Simulation summary

rhodium (Fm-3m), isolated 0.67 nm thick (110) slab, 5 ML, T = 300 K, I ∥ [1-10] by r2SCAN meta-GGA (remark: not checked against measurements; magnetic here, unlike the bulk, perhaps spuriously; functionals differ widely on its moments) -> G_ball/W 13.4 G₀/nm, ballistic conductance per unit cross-sectional area 1.55 ×10¹⁵ S/m², ratio of ballistic conductance per cross-sectional area to that of the bulk 0.668, conductivity ratio σ/σ_bulk assuming equal, constant relaxation times 0.605, ratio of majority-spin to total ballistic conductance 56 %
niobium disilicide (P6_222), isolated 0.44 nm thick (0001) slab, 2 ML, T = 300 K, I ∥ [10-10] by PBEsol on rescaled r²SCAN geometries (remark: not checked against measurements) -> G_ball/W 4.42 G₀/nm, ballistic conductance per unit cross-sectional area 0.784 ×10¹⁵ S/m², ratio of ballistic conductance per cross-sectional area to that of the bulk 2.25, conductivity ratio σ/σ_bulk assuming equal, constant relaxation times 2.96
tungsten (Im-3m), isolated 0.67 nm thick (110) slab, 3-atomic-layer slab, ordered Cl adsorption on the top side at a coverage of 7 × 10¹⁴ atoms/cm², conduction along [1-1-1] at 300 K by PBEsol + non-self-consistent spin-orbit coupling on rescaled r²SCAN geometries (remark: not checked against measurements; the adsorbed atoms are so close that they probably repel and overlap) -> ballistic Landauer conductance per unit width at μ − E_F = -0.2 eV 8.35 G₀/nm, ballistic Landauer conductance per unit width at μ − E_F = -0.1 eV 8.11 G₀/nm, ballistic Landauer conductance per unit width at μ − E_F = +0.1 eV 8.18 G₀/nm, ballistic Landauer conductance per unit width at μ − E_F = +0.2 eV 8.38 G₀/nm
MoSi2 (I4/mmm), free-standing 0.59 nm thick (101) film, 6 atomic layers, both faces Si-terminated and cut 0.99 Å above the next Mo layer, with 7.4 H atoms/nm² adsorbed in an ordered layer on the top face, 300 K, current along [010] by r2SCAN meta-GGA (remark: not checked against measurements) -> ballistic Landauer conductance per unit width at μ − E_F = -0.2 eV 3.07 G₀/nm, ballistic Landauer conductance per unit width at μ − E_F = -0.1 eV 3.13 G₀/nm, ballistic Landauer conductance per unit width at μ − E_F = +0.1 eV 3.74 G₀/nm, ballistic Landauer conductance per unit width at μ − E_F = +0.2 eV 3.19 G₀/nm
ruthenium monosilicide (Pm-3m), isolated 0.42 nm thick (111) slab, thickness 5 atomic layers, two Si-terminated surfaces, T = 300 K, I ∥ [1-21] by RPBE on rescaled r²SCAN geometries (remark: not checked against measurements) -> G_ball/W 4.81 G₀/nm, ballistic conductance per unit cross-sectional area 0.876 ×10¹⁵ S/m², ratio of ballistic conductance per cross-sectional area to that of the bulk 1.97, conductivity ratio σ/σ_bulk assuming equal, constant relaxation times 1.21
cobalt (Fm-3m), isolated 1.4 nm thick (111) slab, 7 ML, T = 300 K, I ∥ [1-21] by r²SCAN on rescaled PBEsol geometries (remark: not checked against measurements) -> ballistic Landauer conductance per unit width at μ − E_F = -0.2 eV 20.1 G₀/nm, ballistic Landauer conductance per unit width at μ − E_F = -0.1 eV 20.0 G₀/nm, ballistic Landauer conductance per unit width at μ − E_F = +0.1 eV 20.4 G₀/nm, ballistic Landauer conductance per unit width at μ − E_F = +0.2 eV 20.2 G₀/nm
ruthenium aluminide (Pm-3m), isolated 1.05 nm thick (110) slab, 5-atomic-layer slab, ordered N adsorption on the top side at a coverage of 7.9 × 10¹⁴ atoms/cm², conduction along [1-10] at 300 K by PBEsol on rescaled r²SCAN geometries (remark: not checked against measurements; functionals differ widely on its moments) -> ballistic Landauer conductance per unit width at μ − E_F = -0.2 eV 9.33 G₀/nm, ballistic Landauer conductance per unit width at μ − E_F = -0.1 eV 8.24 G₀/nm, ballistic Landauer conductance per unit width at μ − E_F = +0.1 eV 6.15 G₀/nm, ballistic Landauer conductance per unit width at μ − E_F = +0.2 eV 4.91 G₀/nm
cobalt disilicide (Fm-3m), isolated 0.82 nm thick (111) slab, 8-layer slab, Si-terminated on both sides, outermost Si–Si interlayer spacing 1.53 Å before relaxation, transport along [10-1] at 300 K by r2SCAN meta-GGA (remark: not checked against measurements) -> ballistic Landauer conductance per unit width at μ − E_F = -0.2 eV 7.66 G₀/nm, ballistic Landauer conductance per unit width at μ − E_F = -0.1 eV 6.90 G₀/nm, ballistic Landauer conductance per unit width at μ − E_F = +0.1 eV 6.40 G₀/nm, ballistic Landauer conductance per unit width at μ − E_F = +0.2 eV 6.96 G₀/nm
titanium disilicide (Cmcm), isolated 0.53 nm thick (001) slab, 3 ML, T = 300 K, I ∥ [100] by r2SCAN meta-GGA (remark: not checked against measurements) -> G_ball/W 5.83 G₀/nm, ballistic conductance per unit cross-sectional area 0.845 ×10¹⁵ S/m², ratio of ballistic conductance per cross-sectional area to that of the bulk 2.33, conductivity ratio σ/σ_bulk assuming equal, constant relaxation times 2.76
molybdenum (Im-3m), isolated 0.89 nm thick (110) slab, 4 ML, T = 300 K, I ∥ [1-1-1] by RPBE on rescaled r²SCAN geometries (remark: not checked against measurements) -> ballistic Landauer conductance per unit width at μ − E_F = -0.2 eV 17.4 G₀/nm, ballistic Landauer conductance per unit width at μ − E_F = -0.1 eV 18.1 G₀/nm, ballistic Landauer conductance per unit width at μ − E_F = +0.1 eV 20.1 G₀/nm, ballistic Landauer conductance per unit width at μ − E_F = +0.2 eV 21.0 G₀/nm
tungsten disilicide (I4/mmm), isolated 1.78 nm thick (101) slab, 18-atomic-layer slab, both surfaces Si-terminated, unrelaxed spacing of 0.99 Å to the subsurface W layer, T = 300 K, transport along [1-1-1] by RPBE on rescaled r²SCAN geometries (remark: not checked against measurements) -> G_ball/W 7.79 G₀/nm, ballistic conductance per unit cross-sectional area 0.335 ×10¹⁵ S/m², ratio of ballistic conductance per cross-sectional area to that of the bulk 2.10, conductivity ratio σ/σ_bulk assuming equal, constant relaxation times 0.909
copper (Fm-3m), isolated 0.62 nm thick (111) slab, 3-atomic-layer slab, ordered H adsorption on the top side at a coverage of 9 × 10¹⁴ atoms/cm², conduction along [10-1] at 300 K by PBEsol on rescaled r²SCAN geometries (remark: not checked against measurements) -> ballistic Landauer conductance per unit width at μ − E_F = -0.2 eV 6.34 G₀/nm, ballistic Landauer conductance per unit width at μ − E_F = -0.1 eV 5.81 G₀/nm, ballistic Landauer conductance per unit width at μ − E_F = +0.1 eV 5.55 G₀/nm, ballistic Landauer conductance per unit width at μ − E_F = +0.2 eV 6.22 G₀/nm